compound	space group	case	functional	formation energy [eV/atom]	experimental value
FeSb3O8	Amm2	-	r²SCAN+U	-1.49	-
SiC	R-3m	-	PBE	-0.12	SiC (β, F-43m): formation enthalpy -65.27 kJ/mol (298.15 K)
Lu2TeI2	R-3m	-	r²SCAN+rVV10	-1.26	-
La8LuIr	Cmcm	-	r²SCAN	-0.17	-
SrCdSbF	P4/nmm	-	r²SCAN	-1.97	-
CsLaI3	P63/mmc	-	r²SCAN+rVV10	-1.67	-
Ga2SbAs	I-42d	-	r²SCAN+rVV10	-0.31	-
Mg5Tl	Cm	no spin	r²SCAN	0.00	-
EuHfS3	Pnma	-	r²SCAN	-2.09	-
Ti2Be3Ge	R-3m	-	r²SCAN	-0.38	-
perovskite CeScO3	-	-	r²SCAN	-3.79	-
Fe4NiAl8	I4/mmm	-	r²SCAN	-0.31	-